When Ba₃Ta₄TcO₁₅ in P4/mbm is calculated with r²SCAN, the maximum local magnetic moment is 1.48 μ_B, the μ_0M_s is 0.00 T and the energy by which FM order is favored over the best competing order is -344 meV per magnetic atom.
When Co₄PdS₅ in I-4 (double counting: fixed, bands: pbesol, kelvin: 300) is calculated with PBEsol+DMFT at 300 K with a fixed double counting, the magnetic-ion character at the poorer band edge in DMFT, set to 0 if gapless or if a wide band determines the gap is 0.00 %.
When ZrAs2Se5 in P-1 is calculated with r2SCAN+rVV10, the volume is 27.2 Å3/atom.
We ran HSE06+D3 on V₂MoO₇ in P2₁ and found that its E_form is -2.21 eV atom⁻¹.